A full inhibitor layer of aniline (bound by aniline + OH* → C6H6N* + H2O) on amorphous HfO₂ film surface with an areal OH density of 6.7/nm² (in-plane cell area 1.19 nm², areal density of 4.2 molecules/nm²) was studied in optB88-vdW//r2SCAN+rVV10 (remark: r2SCAN+rVV10 missed its lab check on layers' densities and losses; one patch of a glass that a learned potential made; the full layer is unfavourable at 200 °C and 100 Pa), where its reaction energy per molecule, averaged over the layer equals 0.26 eV and its reaction energy of putting back the most weakly held molecule equals 0.55 eV.
Within DFT-r2SCAN, an In atom (bonded to 5 O at 2.05 to 2.15 Å) in amorphous mixed oxide of indium, gallium and zinc in the atomic proportions 1:1:4 (sample 1, generated by quenching, no defect introduced) (remark: such values missed their lab check, which had only other elements; a learned potential made the glass) is found to have a ¹¹⁵In C_Q of 209 MHz and a quadrupolar asymmetry parameter η_Q of 0.15.
wurtzite GaN co-doped with Li (4.17% of cation sites) and Nb (4.17% of cation sites) (0 GPa, Ga₄₄Li₂Nb₂N₄₈ quasirandom supercell, single configuration, one polar domain) was studied in DFT-HSE06 (remark: not checked against measurements), where its C11 equals 337 GPa, its C12 equals 128 GPa, its C13 equals 96 GPa, its C33 equals 356 GPa and its C44 equals 92 GPa.
manganese at the Σ13 (431)[1̄11] symmetric tilt boundary of face-centered cubic Cu (0.98 nm² per solute atom) was studied in DFT-PBEsol (remark: the same calculation in r2SCAN missed its lab check), where its energy change on moving the solute from a substitutional site in bulk Cu to the most stable segregation site equals -0.28 eV.
An O atom (bonded to 2 In and 2 Ga; 2.80 Å from the defect) at an O vacancy holding one H (charge +1; as H on metal; the missing O was bonded to 3 In and 1 Ga; nearest metals Ga at 1.9 Å, In at 2.2 Å, In at 2.4 Å, In at 2.6 Å and Zn at 3.3 Å) in low-density amorphous InGaZnO₄ (5.53 g/cm³) was studied in DFT-r2SCAN (remark: such values missed their lab check; a learned potential made the glass; includes a lasting rearrangement of the glass), where its ¹⁷O quadrupole coupling constant (C_Q) equals 3.37 MHz and its quadrupolar asymmetry parameter η_Q equals 0.71.
the gas-phase dissociation Si(SiMe3)F3⁻ → SiF3 + SiMe3⁻ was studied in ωB97M-V//ωB97X-D3(BJ) (remark: not checked against measurements; the ion is at best metastable; a dipole-bound anion wouldn't show in this basis), where its dissociation energy D_0 equals 2.43 eV.
Within DFT-r2SCAN, an O atom (bonded to 1 In and 3 Zn; 3.51 Å from the defect) at an O vacancy holding one H (charge -1; as H on metal; the missing O was bonded to 1 In, 1 Ga and 2 Zn; nearest metals Zn at 1.9 Å, Ga at 1.9 Å, In at 2.2 Å, Zn at 2.3 Å and Zn at 3.4 Å) in amorphous mixed oxide of indium, gallium and zinc in the atomic proportions 5:1:6 (remark: such values missed their lab check; a learned potential made the glass; it may ionize in a larger cell; metals trap two of the electrons, and in HSE06 such forms are almost never as stable as charge +1) is found to have a ¹⁷O quadrupole coupling constant (C_Q) of -0.96 MHz and a quadrupolar asymmetry parameter η_Q of 0.72.
polar orthorhombic (Pca21) Hf0.5Zr0.5O2 with La on 6.25% of the cation sites and compensating vacancies on 1.56% of the O sites ((111) film at +2% biaxial strain, one quasi-random Hf15Zr15La2O63 cell, lowest unconstrained path found for polarization reversal in 32 formula units) was studied in HSE06 on r2SCAN+rVV10 geometries, where its calculated E_g (at the transition state) equals 5.2 eV.
Within rev-vdW-DF2, the reaction 2 Rh(s) + SiH4(g) → Rh2Si(s) + 2 H2(g) (remark: not checked against measurements) is found to have a ΔE_el for the reaction of -2.31 eV, a reaction free energy at 200 °C with each gas at 1 bar of -2.84 eV, a reaction free energy at 300 °C with each gas at 1 bar of -2.94 eV and a reaction free energy at 400 °C with each gas at 1 bar of -3.04 eV.
Within DFT-r2SCAN, an O atom (bonded to 1 In, 1 Ga and 1 Zn; to 2 In, 1 Ga and 1 Zn without the defect; 3.15 Å from the defect) at an O vacancy (charge 0; the missing O was bonded to 2 In, 1 Ga and 1 Zn; nearest metals Ga at 1.3 Å, In at 2.0 Å, In at 2.4 Å, Zn at 2.5 Å and In at 3.5 Å) in amorphous mixed oxide of indium, gallium and zinc in the atomic proportions 4:1:1 (remark: not checked against measurements; a learned potential made the glass; with the core hole its sign may differ) is found to have an initial-state oxygen 1s core-electron binding energy minus its mean value in the film without defects of -0.41 eV and a defect-induced initial-state shift in the O 1s binding energy of the same atom of -0.13 eV.
Within DFT-r2SCAN, an interstitial silver atom (Agᵢ) in beta-Si₃N₄ (charge -1, atom: Si with 4 N at 1.78 to 1.83 Å, 2.5 Å from the defect) is found to have a Si Bader charge q (ground state) of 2.89 e and a defect-induced change in the Bader charge on silicon of -0.19 e.
Within transition-state theory on r2SCAN+rVV10, WF6 adsorbed on a full inhibitor layer of bis(dimethylamino)dimethylsilane (bound by SiMe2(NMe2)2 → SiC4H12N* + C2H6N*; 1.1 per nm²) on clean TiN(100) surface (cell footprint 1.78 nm², gas pressure set to 10 Pa) (remark: not checked against measurements; with estimated vibrations) is found to have a base-10 logarithm of the equilibrium fractional coverage of the intact adsorbate at 400 °C, without reactions of 0.0.